Calculated properties

- trigonal Zr₅InB₈Bi (space group P3m1, #156): r2SCAN+rVV10 magnetic moment per atom 0.00 Bohr magnetons per atom
- monoclinic CdS₂ (space group P2₁/c, #14): HSE06 calculated bandgap energy 2.12 eV
- monoclinic CsAc₃SbAsTe₂ (space group P2/m, #10): r2SCAN+rVV10 B_0 38 GPa
- orthorhombic AcPd₄Au (space group Cmmm, #65): r²SCAN ΔE_f -0.67 eV per atom
- rhombohedral In₂Ti₂Nb₂N₃ (space group R3̄m, #166): r²SCAN crystallographic density D_x 7.47 g cm⁻³, cohesive energy 5.76 eV per atom, DOS at E_F 0.323 per eV per atom
- In8Ga16PN23 (space group Pm), (10-1) surface: r²SCAN surface energy γ 1.53 J/m²
- tetragonal Mn₈Ga₂Al₇Sn (space group P4/nmm, #129): r²SCAN crystallographic density D_x 5.46 g cm⁻³, E_compound − E_competing phases 58 meV per atom, cohesive energy 3.55 eV per atom, DOS at E_F 0.38 per eV per atom
- triclinic KGeNbO₅ (space group P1̄, #2): HSE06 calculated bandgap energy 4.73 eV